DFT results

* Hf(0001)/Ba₂HfS₄(110) Schottky contact, coincidence cell 2: r2SCAN+rVV10 with HSE06 band edges (remark: this method failed a lab check: a barrier's change between two metals on one substrate) electron injection barrier -0.585 eV, hole injection barrier 2.21 eV
* Fm-3m HoTe(100) on C2/c Bi2Se3O10(110): r2SCAN+rVV10 with HSE06 band edges (remark: this method failed a lab check: a barrier's change between two metals on one substrate; 4f levels left out) electron injection barrier 0.884 eV, hole injection barrier 3.81 eV
* Nb₅B₆(010)/TlF(100) Schottky contact: r2SCAN+rVV10 with HSE06 band edges (remark: this method failed a lab check: a barrier's change between two metals on one substrate) electron injection barrier 0.602 eV, hole injection barrier 2.89 eV
* P63/mmc PtSb(10-10) on I-42d ZnSnP2(101): r2SCAN+rVV10 with HSE06 band edges (remark: this method failed a lab check: a barrier's change between two metals on one substrate) electron injection barrier 0.826 eV, hole injection barrier 0.891 eV
* NbGe₂(0001)/ZnTe(110) Schottky contact: r2SCAN+rVV10 with HSE06 band edges (remark: this method failed a lab check: a barrier's change between two metals on one substrate) electron injection barrier 1.05 eV, hole injection barrier 0.985 eV
* Sr-terminated SrHfO₃(010)–Cu(111) interface: r2SCAN+rVV10 with HSE06 band edges electron injection barrier 2.53 eV
* Fm-3m Pt(111) on C2/m In2Ge2O7(110), fit 2: r2SCAN+rVV10 with HSE06 band edges (remark: this method failed a lab check: a barrier's change between two metals on one substrate) electron injection barrier 0.518 eV, hole injection barrier 3.36 eV
* MoP(101̄0)/SrV₂O₆(100) Schottky contact: r2SCAN+rVV10 with HSE06 band edges (remark: this method failed a lab check: a barrier's change between two metals on one substrate) electron injection barrier 0.518 eV, hole injection barrier 3.69 eV
* Nb(110)/BaAgSb(101̄0) Schottky contact: r2SCAN+rVV10 with HSE06 band edges (remark: this method failed a lab check: a barrier's change between two metals on one substrate) electron injection barrier 0.392 eV, hole injection barrier -0.0375 eV
* Sc₃InN(110)/As₂Se₃(010) Schottky contact: r2SCAN+rVV10 with HSE06 band edges (remark: this method failed a lab check: a barrier's change between two metals on one substrate) electron injection barrier 1.64 eV, hole injection barrier 0.324 eV
* I4/mmm WSi2(001) on P42/mnm Bi2MgO6(100): r2SCAN+rVV10 with HSE06 band edges (remark: this method failed a lab check: a barrier's change between two metals on one substrate) electron injection barrier -0.592 eV, hole injection barrier 1.66 eV
* Ag(111)/CaGa₄O₇(110) Schottky contact: r2SCAN+rVV10 with HSE06 band edges (remark: this method failed a lab check: a barrier's change between two metals on one substrate) electron injection barrier 1.32 eV, hole injection barrier 3.17 eV
* Os(0001) on CaMoO4(001) (scheelite structure): r2SCAN+rVV10 with HSE06 band edges electron injection barrier 0.974 eV
* CuMnAs(100)/Ag₃AsS₄(010) Schottky contact: r2SCAN+rVV10 with HSE06 band edges (remark: this method failed a lab check: a barrier's change between two metals on one substrate) electron injection barrier 0.362 eV, hole injection barrier 1.23 eV
* Fm-3m VH2(111) on Pm-3m Sr3BiN(110): r2SCAN+rVV10 with HSE06 band edges (remark: this method failed a lab check: a barrier's change between two metals on one substrate) electron injection barrier 0.938 eV
* Fm-3m YSb(100) on Immm RbO(001): r2SCAN+rVV10 with HSE06 band edges (remark: this method failed a lab check: a barrier's change between two metals on one substrate) electron injection barrier 2.66 eV, hole injection barrier 0.838 eV
* Ru₂Si–Si(110) interface, with In segregation: r2SCAN with HSE06 band edges (remark: this method failed a lab check: a barrier's change on adding atoms) electron injection barrier 0.586 eV, hole injection barrier 0.533 eV
* R-3m PdCoO2(0001) on Cmcm CaPtO3(110): r2SCAN+rVV10 with HSE06 band edges (remark: this method failed a lab check: a barrier's change between two metals on one substrate) electron injection barrier 2.16 eV, hole injection barrier 0.952 eV
* Ir(100)/monolayer MoSe₂: r2SCAN+rVV10 with HSE06 band edges (remark: this method failed a lab check: a barrier's change between two contacts, against spectra) electron injection barrier 0.938 eV, hole injection barrier 0.867 eV
* Fm-3m NiSi2(110) on Ima2 Ca2Ga2O5(010): r2SCAN+rVV10 with HSE06 band edges (remark: this method failed a lab check: a barrier's change between two metals on one substrate) electron injection barrier 0.960 eV, hole injection barrier 3.05 eV
* Zr–Ge(100) interface: r2SCAN with HSE06 band edges electron injection barrier 0.287 eV, hole injection barrier 0.366 eV
* monolayer MoTe2 on Pd(110): r2SCAN+rVV10 with HSE06 band edges (remark: this method failed a lab check: a barrier's change between two contacts, against spectra) electron injection barrier 0.838 eV, hole injection barrier 0.538 eV
* Zr₅Si₃–AlAs(001) interface: r2SCAN with HSE06 band edges (remark: this method failed a lab check: a barrier's change between two contacts on one III–V crystal; this method failed a lab check: a barrier's change between two nitrides or other such compounds on Si or Ge) electron injection barrier 0.592 eV, hole injection barrier 1.40 eV
* TiRe(110)/monoclinic Al₂O₃(100) Schottky contact: r2SCAN+rVV10 with HSE06 band edges (remark: this method failed a lab check: a barrier's change between two metals on one substrate) electron injection barrier 2.07 eV, hole injection barrier 4.57 eV
* P42/mnm MoO2(100) on Pm-3m SrTiO3(100): r2SCAN+rVV10 with HSE06 band edges (remark: this method failed a lab check: a barrier's change between two metals on one substrate) electron injection barrier 1.20 eV, hole injection barrier 2.13 eV
* P63/mmc Zr(0001) on Pbam Bi2Al4O9(100): r2SCAN+rVV10 with HSE06 band edges (remark: this method failed a lab check: a barrier's change between two metals on one substrate) electron injection barrier 0.0271 eV, hole injection barrier 3.83 eV
* polar orthorhombic hafnia-type HfO₂(110)–Bi(0001) interface: r2SCAN+rVV10 with HSE06 band edges electron injection barrier 3.04 eV
* Nb₂AlC(0001)/GaGeTe(0001) Schottky contact: r2SCAN+rVV10 with HSE06 band edges (remark: this method failed a lab check: a barrier's change between two metals on one substrate) electron injection barrier 0.446 eV, hole injection barrier 0.358 eV
* V–ZnTe(110) interface: r2SCAN with HSE06 band edges (remark: this method failed a lab check: a barrier's change between two contacts on one III–V crystal; this method failed a lab check: a barrier's change between two nitrides or other such compounds on Si or Ge) electron injection barrier 0.795 eV, hole injection barrier 1.16 eV
* VSe₂/monolayer WSe₂: r2SCAN+rVV10 with HSE06 band edges (remark: this method failed a lab check: a barrier's change between two contacts, against spectra) electron injection barrier 1.49 eV, hole injection barrier 0.257 eV
* monolayer WSi2N4 on Cu(110): r2SCAN+rVV10 with HSE06 band edges (remark: this method failed a lab check: a barrier's change between two contacts, against spectra) electron injection barrier 0.442 eV, hole injection barrier 2.25 eV
* Sr₅Ge₃–SiGe(100) interface: r2SCAN with HSE06 band edges electron injection barrier 0.277 eV, hole injection barrier 0.757 eV